{"compound": "LaAlO3 with an amorphous structure", "system": "reaction Al-O + H2 → Al-H + H-O of one molecule with one Al-O bond, for one 1.76 Å Al–O bond chosen for a low-energy transition state, attacked Al bonded to 4 O, leaving O bonded to 1 Al and 3 La at 84°, 123° and 131° to that bond", "method": "transition-state theory on r²SCAN+rVV10", "remark": "not checked against measurements; a learned potential made the glass; other bonds change too; may be several orders of magnitude too high; the search is unsure in glasses with a metal; the attacked bond doesn't fully break; a higher saddle may lie on the way; no tunnelling or back reaction", "log10 per-bond rate (s⁻¹, equilibrated with 1 bar of gas, 25 °C)": -11.0}
{"compound": "ZnSnO3 with an amorphous structure", "system": "reaction Sn-O + H2O → Sn-OH + H-O of one molecule with one Sn-O bond, single 2.02 Å bond chosen for low ETS, 5 O around the attacked Sn, 1 Zn and 2 Sn around the leaving O, whose other bonds make 117° and 141° with this one", "method": "transition-state theory on r²SCAN+rVV10", "remark": "not checked against measurements; a learned potential made the glass; other bonds change too; the search is unsure in glasses with a metal; rough, as the saddle's unstable mode wasn't resolved; the energy may include a settling of the glass; no tunnelling or back reaction", "log10 per-bond rate (s⁻¹, equilibrated with 1 bar of gas, 400 °C)": 1.7, "log10 per-bond rate (s⁻¹, equilibrated with 1 bar of gas, 900 °C)": 2.9}
{"compound": "amorphous Si:H at 10 at.% H concentration (cell composition H12Si108)", "system": "reaction Si-H + CH3OH → Si-OCH3 + H2 of one molecule with one Si-H bond, one bond chosen as typical (1.49 Å), attacked Si coordinated by 1 H and 3 Si, leaving H by 1 Si", "method": "transition-state theory on r²SCAN+rVV10", "remark": "not checked against measurements; a learned potential made the glass; some cells of the glass have a lower form; no tunnelling or back reaction", "log10 per-bond rate (s⁻¹, equilibrated with 1 bar of gas, 400 °C)": -8.1, "log10 per-bond rate (s⁻¹, equilibrated with 1 bar of gas, 900 °C)": -2.7}
{"compound": "amorphous Na2Si2O5", "system": "reaction Na-O + NH3 → Na-NH2 + H-O of one molecule with one Na-O bond, at one 2.27 Å bond picked for a low transition state, with the attacked Na bonded to 4 O, and the leaving O to 1 Si and 3 Na at angles of 88°, 120° and 139° to the bond", "method": "transition-state theory on r²SCAN+rVV10", "remark": "not checked against measurements; a learned potential made the glass; other bonds change too; the search is unsure in glasses with a metal; rough, as the saddle's unstable mode wasn't resolved; includes a lasting rearrangement of the glass; a higher saddle may lie on the way; no tunnelling or back reaction", "log10 per-bond rate (s⁻¹, equilibrated with 1 bar of gas, 400 °C)": 2.1, "log10 per-bond rate (s⁻¹, equilibrated with 1 bar of gas, 900 °C)": 3.6}
{"compound": "Zn2SiO4 with an amorphous structure", "system": "reaction Si-O + NH3 → Si-NH2 + H-O of one molecule with one Si-O bond, at a representative 1.63 Å Si–O bond, with the attacked Si coordinated by 4 O, and the leaving O by 1 Si and 2 Zn at 124° and 129° to that bond", "method": "transition-state theory on r²SCAN+rVV10", "remark": "not checked against measurements; a learned potential made the glass; other bonds change too; may be several orders of magnitude too high; the search is unsure in glasses with a metal; the attacked bond doesn't fully break; counted from a lower form of the glass; no tunnelling or back reaction", "log10 per-bond rate (s⁻¹, equilibrated with 1 bar of gas, 25 °C)": -27.4}
{"compound": "CaMgSi2O6 with an amorphous structure", "system": "reaction Si-O + NH3 → Si-NH2 + H-O of one molecule with one Si-O bond, for cleavage of one 1.65 Å bond chosen for its low final-state energy, with attack on Si bound to 4 O and the leaving O bridging 1 Si and 2 Mg at 113° and 125° to the cleaved bond", "method": "transition-state theory on r²SCAN+rVV10", "remark": "not checked against measurements; a learned potential made the glass; other bonds change too; the search is unsure in glasses with a metal; no tunnelling or back reaction", "log10 per-bond rate (s⁻¹, equilibrated with 1 bar of gas, 400 °C)": -11.9, "log10 per-bond rate (s⁻¹, equilibrated with 1 bar of gas, 900 °C)": -4.8}